Computed values

Within GGA-PBEsol, Ce-substituted ZrO$_2$ (monoclinic, P21/c) with a Ce cation fraction of 12.5% (0 GPa, Zr$_{28}$Ce$_4$O$_{64}$ quasirandom supercell, single configuration) (remark: not checked against measurements) is found to have an energy relative to the polar Pca21 phase of -27.6 meV per formula unit.